Tin on the magnesium site (Sn_Mg) in ordered Mg₀.₇₅Cd₀.₂₅Te in P4̄3m (ordered alloy, chemical potentials referenced to the elemental phases) was studied in rev-vdW-DF2 with HSE06 band edges (remark: not checked against measurements), where its E_form (EF at midgap) equals 2.22 eV and its defect charge state q (EF at midgap) equals 0.00 e.